{"formula": "amorphous InGaZnO4 (cooled at 270 K/ps)", "case": "O atom (bonded to 3 In and 1 Zn; 2.51 Å from the defect) at an O vacancy (charge +2; the missing O was bonded to 1 In, 1 Ga and 1 Zn; nearest metals Ga at 1.7 Å, Zn at 2.4 Å, In at 2.9 Å, Zn at 3.1 Å and In at 3.6 Å)", "xc": "r2SCAN meta-GGA", "remark": "not checked against measurements; a learned potential made the glass; the structure isn't a minimum in HSE06; without the cell's charged background, about 0.2 eV higher per unit of positive charge; with the core hole its sign may differ", "initial-state O 1s binding-energy shift (relative to its element's mean in the defect-free film) [eV]": 0.56, "initial-state O 1s binding-energy shift (relative to the same atom without the defect) [eV]": 0.39}